Calculated properties

SiTa2 in #140, interstitial Si; RPBE + transition-state theory with r2SCAN vibrations (remark: the same calculation in r2SCAN missed its lab check on diffusion in compounds; a lower path may exist); base-10 logarithm of the point-defect diffusivity (cm²/s) at 300 °C for migration within the basal plane -18.3
the Si vacancy on Si/Ti-terminated FeB-type TiSi(001), ideal cut, lowest-energy termination; r2SCAN + transition-state theory with r2SCAN vibrations (remark: this method missed its lab check on pure metals' adatoms; may include the magnetism of the slab's underside; uses lower magnetic states in which it wasn't relaxed; this ideal face wouldn't be stable in equilibrium); decimal logarithm of the defect diffusivity in cm²/s for surface migration across [010] at 300 °C -23.4; log10 of the surface-layer thickness–diffusivity product for mass transport (δD, cm^3 s^-1), 100 °C, across [010], at exact stoichiometry -63.4; log10 of the surface-layer thickness–diffusivity product for mass transport (δD, cm^3 s^-1), 300 °C, across [010], at exact stoichiometry -43.8; log10 of the surface-layer thickness–diffusivity product for mass transport (δD, cm^3 s^-1), 400 °C, across [010], at exact stoichiometry -38.3
CaSi in #63, interstitial Ca; RPBE + transition-state theory with r2SCAN vibrations (remark: the same calculation in r2SCAN missed its lab check on diffusion in compounds); log10 of the defect diffusion coefficient along the c axis in cm²/s at 300 °C -10.6
SiZr in #63, interstitial Si; r2SCAN + transition-state theory with r2SCAN vibrations (remark: this method missed its lab check on diffusion in compounds); log10 of the defect diffusion coefficient along the c axis in cm²/s at 300 °C -17.8
the Si vacancy on Si-terminated CsCl-type RuSi(210), ideal cut, lowest-energy termination; RPBE + transition-state theory with r2SCAN vibrations (remark: the same calculation in r2SCAN missed its lab check on pure metals' adatoms; this ideal face wouldn't be stable in equilibrium); decimal logarithm of the defect diffusivity in cm²/s for surface migration across [001] at 300 °C -18.9; log10 of the surface-layer thickness–diffusivity product for mass transport (δD, cm^3 s^-1), 100 °C, across [001], at exact stoichiometry -40.4; log10 of the surface-layer thickness–diffusivity product for mass transport (δD, cm^3 s^-1), 300 °C, across [001], at exact stoichiometry -29.4; log10 of the surface-layer thickness–diffusivity product for mass transport (δD, cm^3 s^-1), 400 °C, across [001], at exact stoichiometry -26.4
HfSi in #62, Hf–Si vacancy pair; r2SCAN + transition-state theory with r2SCAN vibrations (remark: this method missed its lab check on diffusion in compounds; a lower path may exist); base-10 logarithm of the a-axis defect diffusivity in cm²/s at 300 °C -21.0
W in #229, vacancy; RPBE + transition-state theory with r2SCAN vibrations (remark: the same calculation in r2SCAN missed its lab check on diffusion in compounds, but not in pure metals); lg D of the migrating defect, D in cm² s⁻¹, 300 °C -16.2
Li adatom on the mixed Al–Li termination of L1_2-type Al3Li(110), surface atoms displaced to the lowest-energy structure found in the as-cut cell; RPBE + transition-state theory with r2SCAN vibrations (remark: the same calculation in r2SCAN missed its lab check on pure metals' adatoms; this form of the face wouldn't be stable in equilibrium); decimal logarithm of the defect diffusivity in cm²/s for surface migration across [001] at 300 °C -6.0
the Pd vacancy on Pd/Si-terminated Fe2P-type Pd2Si(11-21), top atoms shifted to the lowest form found in the cut's own cell; PBEsol + transition-state theory with r2SCAN vibrations (remark: the same calculation in r2SCAN missed its lab check on pure metals' adatoms; the vibrations may not be converged with the k-points; the crystal distorts easily, so it may depend on the cell; may be far off, as the crystal is nearly unstable; the path runs obliquely to this direction); decimal logarithm of the defect diffusivity in cm²/s for surface migration across [11-2] at 300 °C -13.0; log10 of the surface-layer thickness–diffusivity product for mass transport (δD, cm^3 s^-1), 100 °C, across [11-2], at exact stoichiometry -35.7; log10 of the surface-layer thickness–diffusivity product for mass transport (δD, cm^3 s^-1), 300 °C, across [11-2], at exact stoichiometry -26.7; log10 of the surface-layer thickness–diffusivity product for mass transport (δD, cm^3 s^-1), 400 °C, across [11-2], at exact stoichiometry -24.2
AlOs in #221, interstitial Os; PBEsol + transition-state theory with r2SCAN vibrations (remark: the same calculation in r2SCAN missed its lab check on diffusion in compounds); lg D of the migrating defect, D in cm² s⁻¹, 300 °C -4.6
LaSi2 in #141, La–Si vacancy pair; r2SCAN + transition-state theory with r2SCAN vibrations (remark: this method missed its lab check on diffusion in compounds; a lower path may exist); log10 of the defect diffusion coefficient along the c axis in cm²/s at 300 °C -17.9
Si2Ta in #180, interstitial Si; r2SCAN + transition-state theory with r2SCAN vibrations (remark: this method missed its lab check on diffusion in compounds); base-10 logarithm of the point-defect diffusivity (cm²/s) at 300 °C for migration within the basal plane -6.6
Si2Ti in #70, interstitial Si, lattice parameters ordered a < b < c; r2SCAN + transition-state theory with r2SCAN vibrations (remark: this method missed its lab check on diffusion in compounds); log10 of the defect diffusion coefficient along the c axis in cm²/s at 300 °C -5.9
Al3Ni in #62, interstitial Al; r2SCAN + transition-state theory with r2SCAN vibrations (remark: this method missed its lab check on diffusion in compounds; its lowest form is Al on Ni's site plus Ni interstitial); lg D of the migrating defect in the [010] direction (b axis), D in cm² s⁻¹, 300 °C -6.1
AlCu in #12, interstitial Al, cell_angle_beta 125; RPBE + transition-state theory with r2SCAN vibrations (remark: the same calculation in r2SCAN missed its lab check on diffusion in compounds; its lowest form is Al on Cu's site plus Cu interstitial); lg D of the migrating defect in the [010] direction (b axis), D in cm² s⁻¹, 300 °C -8.5
adatom of scandium on the Sc–Si-terminated (010) facet of ScSi in the CrB structure, ideal bulk truncation, energetically most favorable termination; RPBE + transition-state theory with r2SCAN vibrations (remark: the same calculation in r2SCAN missed its lab check on pure metals' adatoms; uses lower magnetic states in which it wasn't relaxed); lg D_defect (D in cm²/s, 300 °C, along [001]) -4.7; log₁₀ δD (surface mass transport, cm³/s, 100 °C, along [001], stoichiometric) -48.1; log₁₀ δD (surface mass transport, cm³/s, 300 °C, along [001], stoichiometric) -34.5; log₁₀ δD (surface mass transport, cm³/s, 400 °C, along [001], stoichiometric) -30.7
Cu vacancy on Al/Cu-terminated D513 Cu2Al3(10-10), ideal bulk truncation, energetically most favorable termination; RPBE + transition-state theory with r2SCAN vibrations (remark: the same calculation in r2SCAN missed its lab check on pure metals' adatoms; its lowest form is Cu vacancy plus Al on Cu's site plus Cu on Al's site; this ideal face wouldn't be stable in equilibrium); lg D_defect (D in cm²/s, 300 °C, along [010]) -12.5
IrSi in #62, interstitial Ir; r2SCAN + transition-state theory with r2SCAN vibrations (remark: this method missed its lab check on diffusion in compounds; the perfect crystal would probably distort at 0 K; a lower path may exist; the crystal distorts easily, so it may depend on the cell); base-10 logarithm of the a-axis defect diffusivity in cm²/s at 300 °C -20.2
AlRu in #221, Al-site vacancy; PBEsol + transition-state theory with r2SCAN vibrations (remark: the same calculation in r2SCAN missed its lab check on diffusion in compounds; its lowest form is Ru vacancy plus Ru on Al's site; uses lower magnetic states in which it wasn't relaxed); lg D of the migrating defect, D in cm² s⁻¹, 300 °C -25.8
RhSi in #62, interstitial Rh; PBEsol + transition-state theory with r2SCAN vibrations (remark: the same calculation in r2SCAN missed its lab check on diffusion in compounds; a lower path may exist); log10 of the defect diffusion coefficient along the c axis in cm²/s at 300 °C -18.2
Pt2Al3 in P-3m1, interstitial Pt; r2SCAN + transition-state theory with r2SCAN vibrations (remark: this method missed its lab check on diffusion in compounds); base-10 logarithm of the point-defect diffusivity (cm²/s) at 300 °C for migration within the basal plane -21.6
rhodium monovacancy on the mixed aluminum–rhodium termination of CsCl-type RhAl(211), unreconstructed; RPBE + transition-state theory with r2SCAN vibrations (remark: the same calculation in r2SCAN missed its lab check on pure metals' adatoms; this ideal face wouldn't be stable in equilibrium); lg D_defect (D in cm²/s, 300 °C, along [01-1]) -20.7
Ru2Si in #62, Ru-site vacancy; r2SCAN + transition-state theory with r2SCAN vibrations (remark: this method missed its lab check on diffusion in compounds); log10 of the defect diffusion coefficient along the c axis in cm²/s at 300 °C -16.8
NbSi2 in #180, Nb-site vacancy; r2SCAN + transition-state theory with r2SCAN vibrations (remark: this method missed its lab check on diffusion in compounds; a lower path may exist); base-10 logarithm of the point-defect diffusivity (cm²/s) at 300 °C for migration within the basal plane -41.8
Al3Ir in #194, Al–Ir vacancy pair; r2SCAN + transition-state theory with r2SCAN vibrations (remark: this method missed its lab check on diffusion in compounds; a lower path may exist; may not be converged with the cell's size; the crystal distorts easily, so it may depend on the cell); log10 of the defect diffusion coefficient along the c axis in cm²/s at 300 °C -32.6
vacant Lu site on the Lu/Si-terminated (001) facet of LuSi (structure type CrB), unreconstructed; RPBE + transition-state theory with r2SCAN vibrations (remark: the same calculation in r2SCAN missed its lab check on pure metals' adatoms; a lower path may exist; this ideal face wouldn't be stable in equilibrium); decimal logarithm of the defect diffusivity in cm²/s for surface migration across [100] at 300 °C -24.2; log10 of the surface-layer thickness–diffusivity product for mass transport (δD, cm^3 s^-1), 100 °C, across [100], at exact stoichiometry -55.7; log10 of the surface-layer thickness–diffusivity product for mass transport (δD, cm^3 s^-1), 300 °C, across [100], at exact stoichiometry -39.4; log10 of the surface-layer thickness–diffusivity product for mass transport (δD, cm^3 s^-1), 400 °C, across [100], at exact stoichiometry -34.9
Si vacancy on Si-terminated fluorite CoSi2(311), ideal bulk truncation, energetically most favorable termination; RPBE + transition-state theory with r2SCAN vibrations (remark: the same calculation in r2SCAN missed its lab check on pure metals' adatoms; the vibrations may not be converged with the k-points; a lower path may exist; this ideal face wouldn't be stable in equilibrium); decimal logarithm of the defect diffusivity in cm²/s for surface migration across [0-11] at 300 °C -11.2; log10 of the surface-layer thickness–diffusivity product for mass transport (δD, cm^3 s^-1), 100 °C, across [0-11], at exact stoichiometry -28.2; log10 of the surface-layer thickness–diffusivity product for mass transport (δD, cm^3 s^-1), 300 °C, across [0-11], at exact stoichiometry -21.8; log10 of the surface-layer thickness–diffusivity product for mass transport (δD, cm^3 s^-1), 400 °C, across [0-11], at exact stoichiometry -20.0
Hf2Si in I4/mcm, Si vacancy; RPBE + transition-state theory with r2SCAN vibrations (remark: the same calculation in r2SCAN missed its lab check on diffusion in compounds; a lower path may exist); base-10 logarithm of the point-defect diffusivity (cm²/s) at 300 °C for migration within the basal plane -51.0
IrAl in Pm-3m, Ir on Al's site paired with one Al vacancy; r2SCAN + transition-state theory with r2SCAN vibrations (remark: this method missed its lab check on diffusion in compounds; an unusually small prefactor, for which the harmonic approximation is untested); lg D of the migrating defect, D in cm² s⁻¹, 300 °C -18.9
Zr4Al3 in P6/mmm, interstitial Zr; r2SCAN + transition-state theory with r2SCAN vibrations (remark: this method missed its lab check on diffusion in compounds; its lowest form is Zr on Al's site plus Al interstitial; a lower path may exist); log10 of the defect diffusion coefficient along the c axis in cm²/s at 300 °C -8.9
Os2Al3 in I4/mmm, Al on Os's site paired with one Os vacancy; RPBE + transition-state theory with r2SCAN vibrations (remark: the same calculation in r2SCAN missed its lab check on diffusion in compounds; uses lower magnetic states in which it wasn't relaxed); base-10 logarithm of the point-defect diffusivity (cm²/s) at 300 °C for migration within the basal plane -22.6
OsSi in #221, Os–Si vacancy pair; r2SCAN + transition-state theory with r2SCAN vibrations (remark: this method missed its lab check on diffusion in compounds; a lower path may exist; uses lower magnetic states in which it wasn't relaxed); lg D of the migrating defect, D in cm² s⁻¹, 300 °C -27.0